Calculated properties

Compound & System & Theory & Remark & IR band intensity per simulation cell (electric field along the surface normal) [km/mol] \\
\hline
otherwise H-terminated Si(001)-2×1 & band of the Si-Si stretch of SiH2 bonded to Cl and Si (mixed with the motion of the slab's own bonds; one mode per cell) at the reacting site after the step SiH2Cl2(g) → SiH2Cl* + Cl* (at the two atoms of one dimer (bare Si and bare Si)), simulation cell of 2.4 nm² & r2SCAN+rVV10 & not checked against measurements; this method's intensities are noisy on Si and Ge, and weak ones by twofold or more; the product may have lower forms & 1.0 \\
amorphous SiO2 with 4.1 OH per nm² & band of the antisymmetric deformation of CH3 bonded to O (4 modes per cell) at the reacting site after the step O-H* + SiPh(OMe)3 → O-SiPh(OMe)2* + MeOH, 1.5 nm² cell & PBEsol & not checked against measurements; one small patch, and a learned potential made the glass; the product may have lower forms & 7.2 \\